Simulation summary

[rVV10] ThOHF in R-3m: bulk modulus = 65 GPa
[HSE06] cubic La2AuGe (lanthanum gold germanide) in Fm-3m: bulk modulus = 65 GPa